{"compound": "Rb2RuI6", "space_group": "Fm-3m", "method": "hybrid DFT (HSE06)", "net magnetization [μB per atom]": 0.22}
{"compound": "Sr2CoCuP2", "space_group": "P-6m2", "system": "(11-20) surface, 3.9 Å film", "method": "DFT (r2SCAN)", "net magnetization [μB per atom]": 0.33}
{"compound": "SrPuO4", "space_group": "R-3m", "method": "LDA+U", "net magnetization [μB per atom]": 0.33}
{"compound": "half-Heusler TbPtSb", "method": "r²SCAN-L", "net magnetization [μB per atom]": 1.98}